First-principles data

[PET-OMAD-S (machine-learned potential)] Al6Cu2Rh [P2/m, monoclinic]: bulk modulus K = 106 GPa
[CHGNet 0.3.0 (machine-learned potential)] Fe3Sn [Pm-3m], on the lattice of Fe3Ga: bulk modulus K = 176 GPa
[SCAN] Ta [Im-3m]: bulk modulus K = 212 GPa; vs experiment: bulk modulus = 192 GPa (bcc, Vinet fit, Ar pressure medium, high-pressure XRD)
[PBEsol] BaTaO3 [Pm-3m]: bulk modulus K = 195 GPa